Compound & Space group & Case & measured & Theory & Computed min. direct gap [eV] \\
\hline
O2Sn & C2/m, No. 12 & - & O2Sn (rutile, P42/mnm): band gap 3.7 eV & HSEsol & 3.488 \\
ordered AlAs0.8Sb0.2 & I-4m2, No. 119 & +1% [001] uniaxial strain & - & PBEsol & 1.115 \\